{"formula": "Ga2AsP(100) (P-4m2) [zincblende (110)]/magnesium ditelluride (110) (Pa-3)", "xc": "r2SCAN+rVV10 with HSE06 band edges", "valence band lineup (film measured from the substrate) [eV]": 0.609, "conduction band lineup (film measured from the substrate) [eV]": 0.626}
{"formula": "Fd-3m MgAl2O4(110) on P-4m2 AlGaAs2(112) [zincblende (110)]", "xc": "r2SCAN+rVV10 with HSE06 band edges", "valence band lineup (film measured from the substrate) [eV]": -3.91, "conduction band lineup (film measured from the substrate) [eV]": 1.61}
{"formula": "indium nitride (0001)A (P63mc)/vanadium pentoxide (001) (P21/m)", "xc": "r2SCAN+rVV10 with HSE06 band edges", "valence band lineup (film measured from the substrate) [eV]": 1.04, "conduction band lineup (film measured from the substrate) [eV]": -1.11}
{"formula": "zinc telluride (110) (F-43m)/barium metasilicate (001) (P212121)", "xc": "r2SCAN+rVV10 with HSE06 band edges", "valence band lineup (film measured from the substrate) [eV]": 2.87, "conduction band lineup (film measured from the substrate) [eV]": -1.56}
{"formula": "magnesium fluoride (100) (P42/mnm)/ZrCoBi(110) (F-43m)", "xc": "r2SCAN+rVV10 with HSE06 band edges", "valence band lineup (film measured from the substrate) [eV]": -6.66, "conduction band lineup (film measured from the substrate) [eV]": 1.67}
{"formula": "sodium iodide (100) (Fm-3m)/magnesium telluride (10-10) (P63mc)", "xc": "r2SCAN+rVV10 with HSE06 band edges", "valence band lineup (film measured from the substrate) [eV]": -0.969, "conduction band lineup (film measured from the substrate) [eV]": 0.387}
{"formula": "titanium dioxide (112) (I41/amd)/tungsten trioxide (001) (P4/nmm)", "xc": "r2SCAN+rVV10 with HSE06 band edges", "valence band lineup (film measured from the substrate) [eV]": 0.229, "conduction band lineup (film measured from the substrate) [eV]": 2.16}
{"formula": "InGaSb2(001) (P-4m2) [zincblende (100)]/arsenic telluride (201) (C2/m)", "xc": "r2SCAN+rVV10 with HSE06 band edges", "valence band lineup (film measured from the substrate) [eV]": 0.681, "conduction band lineup (film measured from the substrate) [eV]": 0.128}
{"formula": "magnesium metavanadate (10-1) (C2/m)/silicon(110) (Fd-3m), fit 4", "xc": "r2SCAN+rVV10 with HSE06 band edges", "valence band lineup (film measured from the substrate) [eV]": -3.05, "conduction band lineup (film measured from the substrate) [eV]": -0.185}
{"formula": "gadolinium vanadate (110) (I41/amd)/cadmium diphosphide (010) (Pna21)", "xc": "r2SCAN+rVV10 with HSE06 band edges", "remark": "4f levels left out", "valence band lineup (film measured from the substrate) [eV]": -3.61, "conduction band lineup (film measured from the substrate) [eV]": -1.27}
{"formula": "magnesium fluoride (110) (P42/mnm)/Bi2Te2Se(0001) (R-3m)", "xc": "r2SCAN+rVV10 with HSE06 band edges", "valence band lineup (film measured from the substrate) [eV]": -5.91, "conduction band lineup (film measured from the substrate) [eV]": 3.42}
{"formula": "calcium telluride (100) (Fm-3m)/AlInP2(001) (P-4m2) [zincblende (100)]", "xc": "r2SCAN+rVV10 with HSE06 band edges", "valence band lineup (film measured from the substrate) [eV]": 0.0284, "conduction band lineup (film measured from the substrate) [eV]": -0.134}
{"formula": "barium germanate (001) (P212121)/molybdenum ditelluride (0001) (P63/mmc)", "xc": "r2SCAN+rVV10 with HSE06 band edges", "valence band lineup (film measured from the substrate) [eV]": -1.94, "conduction band lineup (film measured from the substrate) [eV]": 2.36}
{"formula": "barium zirconate (100) (Pm-3m)/scandium oxide (100) (Ia-3)", "xc": "r2SCAN+rVV10 with HSE06 band edges", "valence band lineup (film measured from the substrate) [eV]": 0.294, "conduction band lineup (film measured from the substrate) [eV]": -0.712}
{"formula": "P-3m1 CaI2(0001) on C2/m As2Te3(201)", "xc": "r2SCAN+rVV10 with HSE06 band edges", "valence band lineup (film measured from the substrate) [eV]": -1.92, "conduction band lineup (film measured from the substrate) [eV]": 1.70}
{"formula": "strontium hafnate (001) (Pnma)/cobalt aluminate (110) (Fd-3m), fit 2", "xc": "r2SCAN+rVV10 with HSE06 band edges", "valence band lineup (film measured from the substrate) [eV]": -1.44, "conduction band lineup (film measured from the substrate) [eV]": -0.785}
{"formula": "lead titanate (100) (P4mm)/AlGaAs2(001) (P-4m2) [zincblende (100)]", "xc": "r2SCAN+rVV10 with HSE06 band edges", "valence band lineup (film measured from the substrate) [eV]": -1.60, "conduction band lineup (film measured from the substrate) [eV]": -0.490}
{"formula": "magnesium telluride (10-10) (P63mc)/CaPdF6(12-32) (R-3)", "xc": "r2SCAN+rVV10 with HSE06 band edges", "valence band lineup (film measured from the substrate) [eV]": 2.50, "conduction band lineup (film measured from the substrate) [eV]": 1.17}
{"formula": "gallium nitride (10-10) (P63mc)/hafnium oxide (101) (P42/nmc), fit 2", "xc": "r2SCAN+rVV10 with HSE06 band edges", "valence band lineup (film measured from the substrate) [eV]": 1.93, "conduction band lineup (film measured from the substrate) [eV]": -1.18, "observed": "the interface of GaN with HfO2: valence band offset 0.5 eV (GaN's edge is the higher, ALD film, XPS); the interface of HfO2 with GaN: conduction band offset 0.5 eV (in size)"}
{"formula": "silicon nitride (11-20) (P63/m)/barium germanate (001) (P212121)", "xc": "r2SCAN+rVV10 with HSE06 band edges", "valence band lineup (film measured from the substrate) [eV]": 2.74, "conduction band lineup (film measured from the substrate) [eV]": 3.02}
{"formula": "magnesium oxide (100) (Fm-3m)/germanium selenide (100) (Pnma)", "xc": "r2SCAN+rVV10 with HSE06 band edges", "valence band lineup (film measured from the substrate) [eV]": -1.65, "conduction band lineup (film measured from the substrate) [eV]": 3.71}
{"formula": "sodium bromide (100) (Fm-3m)/rubidium germanium iodide (100) (Pm-3m)", "xc": "r2SCAN+rVV10 with HSE06 band edges", "valence band lineup (film measured from the substrate) [eV]": -2.36, "conduction band lineup (film measured from the substrate) [eV]": 2.62}
{"formula": "SmSF(001) (P4/nmm)/barium stannate (100) (Pm-3m)", "xc": "r2SCAN+rVV10 with HSE06 band edges", "remark": "4f levels left out", "valence band lineup (film measured from the substrate) [eV]": 0.462, "conduction band lineup (film measured from the substrate) [eV]": -0.0844}
{"formula": "Pmc21 ScAlN2(010) [wurtzite (10-10)] on P42/mnm SnO2(110), fit 4", "xc": "r2SCAN+rVV10 with HSE06 band edges", "valence band lineup (film measured from the substrate) [eV]": 2.31, "conduction band lineup (film measured from the substrate) [eV]": 3.67}
{"formula": "aluminum antimonide (110) (F-43m)/calcium fluoride (110) (Fm-3m)", "xc": "r2SCAN+rVV10 with HSE06 band edges", "valence band lineup (film measured from the substrate) [eV]": 5.62, "conduction band lineup (film measured from the substrate) [eV]": -2.31}
{"formula": "Ba3As2O8(0001) (R-3m)/barium stannate (100) (Pm-3m)", "xc": "r2SCAN+rVV10 with HSE06 band edges", "valence band lineup (film measured from the substrate) [eV]": -0.926, "conduction band lineup (film measured from the substrate) [eV]": 2.76}
{"formula": "ScAlN2(010) (Pmc21) [wurtzite (10-10)]/indium phosphide (110) (F-43m)", "xc": "r2SCAN+rVV10 with HSE06 band edges", "valence band lineup (film measured from the substrate) [eV]": -1.69, "conduction band lineup (film measured from the substrate) [eV]": 1.13}
{"formula": "Fm-3m AgBr(110) on I-42d CuGaS2(101)", "xc": "r2SCAN+rVV10 with HSE06 band edges", "valence band lineup (film measured from the substrate) [eV]": -0.240, "conduction band lineup (film measured from the substrate) [eV]": -0.480}
{"formula": "lithium fluoride (100) (Fm-3m)/magnesium sulfide (100) (Fm-3m)", "xc": "r2SCAN+rVV10 with HSE06 band edges", "valence band lineup (film measured from the substrate) [eV]": -4.20, "conduction band lineup (film measured from the substrate) [eV]": 3.81}
{"formula": "rubidium hexachloroplatinate (111) (Fm-3m)/indium monoselenide (0001) (P63/mmc)", "xc": "r2SCAN+rVV10 with HSE06 band edges", "valence band lineup (film measured from the substrate) [eV]": -1.90, "conduction band lineup (film measured from the substrate) [eV]": -0.00854}
{"formula": "boron suboxide (0001) (R-3m)/indium niobate (010) (P2/c)", "xc": "r2SCAN+rVV10 with HSE06 band edges", "valence band lineup (film measured from the substrate) [eV]": 1.71, "conduction band lineup (film measured from the substrate) [eV]": -0.360}
{"formula": "Fm-3m BaF2(111) on P63/mmc SrCuAs(11-20), fit 2", "xc": "r2SCAN+rVV10 with HSE06 band edges", "valence band lineup (film measured from the substrate) [eV]": -6.78, "conduction band lineup (film measured from the substrate) [eV]": 1.53}